With r2SCAN+rVV10, we obtain for hydroxylated α-Al2O3(0001), with 15.3 bridging OH per nm², after adsorbing 0.7 HCl per nm² (1.37 nm² cell) a q_H from Bader charge analysis, averaged over added H with 1 O in the first coordination shell of 0.60 e and a mean length of the H-O bonds formed by added H with O coordination number 1 of 1.064 Å.